Crystal	Space group	Case	Theory	Result
In3As2Sb	Immm, No. 71	(001) plane strained biaxially by +2%	PET-OMAD-S (machine-learned potential)	volume 24.7 Å³ per atom
LaNa3Se3	R-3	-	vdW-DF-C09	hole mass (harmonic mean over directions) 0.856 m_e